Q: What does r2SCAN meta-GGA give for K2NiF4-type Ca₂SiO₄?
A: The density is 3.87 g/cm³, the energy above competing phases is 157 meV/atom and the cohesive energy is 6.04 eV/atom.
As measured, Ca2SiO4 (β (larnite), P21/c) has a density of 3.326 g/cm³ (single crystal, single-crystal diffraction).

Q: What does r2SCAN meta-GGA give for Nb₈GaLi₇O₁₆ [P-3m1, #164]?
A: The density is 5.79 g/cm³, the energy above competing phases is 95 meV/atom and the cohesive energy is 5.91 eV/atom.

Task: estimate the r²SCAN+D4 result for LiUO₂(AsO₄)·4H₂O [P4/n, #85].
Answer: density 3.62 g/cm³ and energy above competing phases -10 meV/atom

Task: estimate the r2SCAN meta-GGA result for CuPt2S4 [Fd-3m].
Answer: density 7.82 g/cm³, energy above competing phases 44 meV/atom, cohesive energy 4.25 eV/atom and states at Fermi level 0.53 per eV per atom

Task: estimate the r2SCAN meta-GGA result for LiKGeAs₂ [I-4m2, #119].
Answer: density 3.86 g/cm³, energy above competing phases 36 meV/atom and cohesive energy 2.90 eV/atom

Q: What does r2SCAN meta-GGA give for KRh2HgPb5 [I4/mcm]?
A: The density is 9.65 g/cm³, the energy above competing phases is 53 meV/atom, the cohesive energy is 3.07 eV/atom and the states at Fermi level is 0.42 per eV per atom.

Task: estimate the r²SCAN+rVV10 result for Ba2CaBeO4 [P21/c].
Answer: density 5.15 g/cm³, energy above competing phases 81 meV/atom and cohesive energy 5.69 eV/atom

Task: estimate the r²SCAN+rVV10 result for RuPdSbTe₃ [P2₁, #4].
Answer: density 8.27 g/cm³, energy above competing phases 60 meV/atom, cohesive energy 3.91 eV/atom and states at Fermi level 0.32 per eV per atom